* ZnMgSi$_2$P$_4$ in I$\bar{4}$, tetragonal: r2SCAN+rVV10 calculated largest gap near E$_F$ 1.535 eV, calculated energy gap between occupied and unoccupied states 1.535 eV
* Bi$_4$Au$_3$AgSr$_4$ in P$\bar{4}$3m, cubic: r2SCAN+rVV10 mean atomic volume 29.8 Å^3/atom
* In$_3$PSb$_2$ in P$\bar{3}$m1, trigonal: HISS (remark: doubtful) density of electronic states g(E) within roughly 0.2 eV on either side of the Fermi level 0.366 states/eV per atom
* WCr$_3$ in C2/m, monoclinic: r2SCAN meta-GGA crystal density 11.24 g/cc, average nearest-neighbor distance 2.508 angstrom, average bond length from Cr to its 8 closest atoms 2.531 angstrom
* Mo$_2$Ta$_2$CN in P$\bar{3}$m1, trigonal, boron atom occupying a carbon lattice site (BC), 1 in 4: r2SCAN meta-GGA unit-cell edge length a 3.106 angstrom, lattice constant c 9.436 angstrom, average nearest-neighbor distance at the 6-coordinate dopant site 2.201 angstrom, ΔV/V (per-atom volumes) 0.622 %
* CuAl2-type FeGe$_2$, bismuth atom occupying a germanium lattice site (BiGe), 1 in 16: DFT (PBEsol) density of electronic states g(E) within roughly 0.4 eV on either side of the Fermi level 0.603 states/eV per atom, degree of spin polarisation around E$_F$ -29.35 %, total magnetization of the cell 8.84 μ_B, highest spin moment of any atom 1.288 μ_B
* Ti$_3$Hf$_2$CN$_4$ in I4mm, tetragonal: PET-OMat-S (machine-learned potential) B$_0$ 245 GPa
* AgLaSrSSe$_2$ in Cmcm, orthorhombic, arsenic atom occupying a selenium lattice site (AsSe), 1 in 12: r2SCAN+rVV10 (remark: doubtful) calculated largest gap near E$_F$ 1.435 eV
* AgBS$_2$(001) surface in P2$_1$, monoclinic, 14.2 Å film: DFT (PBEsol) IP 5.46 eV
* Sn$_4$GeSSe$_9$ in Cm, monoclinic: rVV10 G$_{VRH}$ 15.27 GPa, E$_{VRH}$ 39.94 GPa, Hill-averaged Poisson ratio 0.308
* MnCuSeTe in Cm, monoclinic, neutral vacant selenium site (VSe), 32-atom cell, from the pure elements: DFT (PBEsol) E$_f$ 2.95 eV
* famatinite-type InGa3P4 in I-42m, Cd substituting for In, 1 in 4: HSE06 hybrid DFT calculated largest gap near E$_F$ 2.066 eV, calculated energy gap between occupied and unoccupied states 0.000 eV
* TaSe$_2$ in C2/m, monoclinic: r2SCAN+D3(BJ) heat of formation -0.92 eV per atom
* Cd$_3$Mg$_2$S$_3$Se$_2$ in Cm, monoclinic, phosphorus atom occupying a sulfur lattice site (PS) (next to 1 Cd and 3 Mg), 1 in 9: HSE06 hybrid DFT ΔE$_{sub}$ 3.20 eV
* Ge$_{11}$Si in P31m, trigonal: HSE06 hybrid DFT calculated largest gap near E$_F$ 0.638 eV, calculated energy gap between occupied and unoccupied states 0.638 eV
* Ru$_3$HfC in Pm$\bar{3}$m, cubic, fluorine atom occupying a carbon lattice site (FC), 1 in 8: HSE06 hybrid DFT (remark: doubtful: it includes the strain energy of another functional's geometry) ΔE$_{sub}$ 4.85 eV